First-principles data

Compound; Space group; System; Functional; Remark; Result
rutile GeO2; P42/mnm; Al on Ge's site, charge -1; r2SCAN; -; "smallest eigenvalue of the on-site force-constant matrix of Al 15.5 eV/Å²; middle eigenvalue of the on-site force-constant matrix of Al 18.1 eV/Å²; largest eigenvalue of the on-site force-constant matrix of Al 27.1 eV/Å²"
alpha-Al2O3; R-3c; -; PBEsol; -; "smallest eigenvalue of the on-site force-constant matrix of Al 19.0 eV/Å²; middle eigenvalue of the on-site force-constant matrix of Al 21.7 eV/Å²; largest eigenvalue of the on-site force-constant matrix of Al 21.7 eV/Å²"
bixbyite In2O3; Ia-3; In-site Al, S6-symmetric In site, charge +2; HSE06; rough, as an atom is too loosely held to be harmonic; "smallest eigenvalue of the on-site force-constant matrix of Al 7.7 eV/Å²; middle eigenvalue of the on-site force-constant matrix of Al 19.2 eV/Å²; largest eigenvalue of the on-site force-constant matrix of Al 25.3 eV/Å²"
zinc-blende GeSi; -; Si-site Al, ordered model, charge -1; r2SCAN; -; diagonal element of the isotropic on-site force-constant matrix of Al 11.4 eV/Å²
GaN; -; interstitial Al, charge +3; PBEsol; -; "smallest eigenvalue of the on-site force-constant matrix of Al 13.1 eV/Å²; middle eigenvalue of the on-site force-constant matrix of Al 20.7 eV/Å²; largest eigenvalue of the on-site force-constant matrix of Al 20.7 eV/Å²"
BN; F-43m; interstitial Al, charge +3; PBEsol; -; "smallest eigenvalue of the on-site force-constant matrix of Al 34.9 eV/Å²; middle eigenvalue of the on-site force-constant matrix of Al 34.9 eV/Å²; largest eigenvalue of the on-site force-constant matrix of Al 41.3 eV/Å²"
diamond (C); -; interstitial Al, charge +2, 1 unpaired electron; r2SCAN; -; "smallest eigenvalue of the on-site force-constant matrix of Al 36.4 eV/Å²; middle eigenvalue of the on-site force-constant matrix of Al 46.1 eV/Å²; largest eigenvalue of the on-site force-constant matrix of Al 69.5 eV/Å²"